Calculated properties

| Compound | System | Functional | Remark | Result |
|---|---|---|---|---|
| V_Si-4H complex near the Si3N4/Si(001) interface | located in Si, interface 1 at a distance of 1.2 Å | HISS | one site in one model; the defect moves or rebonds away from this site; includes a wider rearrangement of the stack; a nearby site is lower; a lower state of another sort isn't counted; its depth differs with its charge; not checked against measurements | total energy gain from adding 4 free H atoms, charge state +2 throughout 12.41 eV |
| Ge vacancy with added 4 H near the interface of pseudomorphic Si0.5Ge0.5 on Si(001) | within Si0.5Ge0.5, 3.5 Å from interface no. 1 | r2SCAN meta-GGA | one site in one model; not checked against measurements | energy gained on binding 4 isolated hydrogen atoms, Fermi level at mid-gap of Si0.5Ge0.5 10.95 eV; dissociation energy into 4 free H atoms, Fermi level at the CBM of Si0.5Ge0.5 10.54 eV |